compound & space group & case & theory & result \\
\hline
TaSi2C2Sn & No. 44 & - & DFT (PBEsol) & density of states within about 0.4 eV of the Fermi level 0.357 states/eV per atom \\
TiGe2O6 & C2 & - & DFT (PBEsol) & lattice constant a 9.522 Å; lattice constant b 4.969 Å; lattice constant c 5.781 Å; density 3.511 g/cm³; mean distance to the nearest neighbour 1.769 Å; β of the conventional cell 91.34 ° \\
InAlPSb & Pmm2 & Ge substituting for P, 1 in 8 & DFT (PBEsol) & substitution energy 1.04 eV \\
PtCrSb2 & No. 164 & (10-10) slab, thickness t = 3.6 Å & DFT (PBEsol) & work function 4.83 eV \\